Calculated properties

## Pt3PdGeSi3 in Pm, No. 6, ε_biax = -0.5% in the (100) plane
TPSS results
calculated VBM–CBM gap: 0.0 eV

## ZrSnSe4, atomically thin sheet, same cell size and shape as ZrSnS4
HSE06 results
calculated VBM–CBM gap: 0.0 eV

## BaVS3 in P6_3/mmc, No. 194
PBEsol results
calculated VBM–CBM gap: 0.0 eV

## ordered Hf0.25Zr0.25Ti0.5O2 in P-4m2, No. 115, ε_biax = -2.4% in the (110) plane
HSEsol results
calculated VBM–CBM gap: 3.6 eV

## Cu4Al3 in C2/m, No. 12, ε_biax = -2% in the (001) plane
LDA results
calculated VBM–CBM gap: 0.0 eV
experimental value: unstrained Cu4Al3 (monoclinic): band gap 0 eV (metallic, no gap)

## ordered Hf0.75Zr0.25O2 in P1, No. 1, same cell size and shape as ZrTi3O8
B3LYP results
calculated VBM–CBM gap: 6.3 eV

## cubic CsPbBr3, under +5.4% shear between [110] and [001]
PBEsol results
calculated VBM–CBM gap: 1.3 eV

## Cr3C2N in P-62m, +0.8% biaxial strain in the (0001) plane
AM05 results
remark: doubtful
calculated VBM–CBM gap: 0.0 eV

## NaFeO2 in C2/m, No. 12
r2SCAN results
calculated VBM–CBM gap: 0.8 eV

## Sr2AlNbO6 in P4/mmm, No. 123, ε_biax = -3% in the (100) plane
B3LYP results
calculated VBM–CBM gap: 2.1 eV

## ordered In0.5Ga0.5S in P-6m2, No. 187
GW (G0W0@PBE) results
calculated VBM–CBM gap: 1.9 eV

## Pb2TiRuO6 in Pmm2, No. 25, ε_biax = -1.6% in the (001) plane
r2SCAN results
calculated VBM–CBM gap: 0.0 eV